Computed values

When Pd8TeSe (space group C2) is calculated with LDA, the electronic density of states near the Fermi level (within about 0.2 eV) is 0.713 states/eV per atom.
When intermetallic MnRu₃Ga₄ (space group P4/mmm) (on the lattice of MnFe3Ga4) is calculated with AM05, the electronic density of states near the Fermi level (within about 0.2 eV) is 0.693 states/eV per atom, the near-EF spin polarization is -15.31 % and the maximum atom-resolved spin moment is 2.009 Bohr magnetons.
We ran r²SCAN on intermetallic RuCo₂Ni (space group Cm) (+4.5% biaxial strain in the (010) plane) and found that its electronic density of states near the Fermi level (within about 0.2 eV) is 1.043 states/eV per atom, its average Fermi velocity is 2.805 10⁵ m/s, its near-EF spin polarization is -56.82 % and its maximum atom-resolved spin moment is 2.012 Bohr magnetons.
We ran WC on Zr₆In₂N (zirconium indium nitride) (space group P4/mmm) and found that its electronic density of states near the Fermi level (within about 0.2 eV) is 1.015 states/eV per atom.
We ran PBEsol on beta-SrSi2 (space group I41/amd) and found that its electronic density of states near the Fermi level (within about 0.2 eV) is 0.274 states/eV per atom.
We ran r2SCAN-L on Sr₂FePbO₆ (strontium iron lead oxide) (space group I4/m) (remark: not the ground state) and found that its electronic density of states near the Fermi level (within about 0.2 eV) is 0.170 states/eV per atom, its near-EF spin polarization is -21.23 % and its maximum atom-resolved spin moment is 2.625 Bohr magnetons.
We ran r²SCAN on Ta2OsIr2NiZn2 (space group P-4m2) (remark: doubtful: it relaxed to a cell whose proportions differ from the given one's by over 8%) and found that its electronic density of states near the Fermi level (within about 0.2 eV) is 0.317 states/eV per atom.
When intermetallic Pt₃Ag₂Cu₂ (space group I4mm) is calculated with optB88-vdW, the electronic density of states near the Fermi level (within about 0.2 eV) is 0.636 states/eV per atom.
When La2Pd2Au3 (space group C2/m) is calculated with TASK, the electronic density of states near the Fermi level (within about 0.2 eV) is 0.364 states/eV per atom.
When NpCuNO (space group P4/nmm) is calculated with LDA, the electronic density of states near the Fermi level (within about 0.2 eV) is 1.480 states/eV per atom, the near-EF spin polarization is 98.50 % and the maximum atom-resolved spin moment is 2.564 Bohr magnetons.
When TiRuIr₂Si₅ (titanium ruthenium iridium silicide) (space group P3m1) (on the lattice of TiRuNi2Si5) is calculated with PBEsol, the electronic density of states near the Fermi level (within about 0.2 eV) is 0.502 states/eV per atom.
We ran HSE06 on In₂SnO (indium tin oxide) (space group P6₃/mmc) and found that its electronic density of states near the Fermi level (within about 0.2 eV) is 0.276 states/eV per atom, its stiffness matrix element C11 is 65.16 GPa, its stiffness matrix element C12 is 68.01 GPa, its stiffness matrix element C13 is 41.64 GPa, its stiffness matrix element C33 is 91.11 GPa and its stiffness matrix element C44 is -4.73 GPa.
When intermetallic MnAu₂Sn (space group Fm3̄m) is calculated with HSE12s, the electronic density of states near the Fermi level (within about 0.2 eV) is 0.215 states/eV per atom, the near-EF spin polarization is -23.61 % and the maximum atom-resolved spin moment is 4.497 Bohr magnetons.
We ran BEEF-vdW on intermetallic Pt₂AgIn₄ (space group R3̄m) (on the lattice of Ni2AgIn4) and found that its electronic density of states near the Fermi level (within about 0.2 eV) is 0.420 states/eV per atom.
We ran r2SCAN-L on D022 TaPd₃ (+2.4% uniaxial strain along [100], other dimensions held) and found that its electronic density of states near the Fermi level (within about 0.2 eV) is 0.385 states/eV per atom and its average Fermi velocity is 5.081 10⁵ m/s.
When intermetallic Ta₃Ag₂ (space group I4/mmm) (on the lattice of Ta3Cu2) is calculated with HSE06, the electronic density of states near the Fermi level (within about 0.2 eV) is 0.424 states/eV per atom.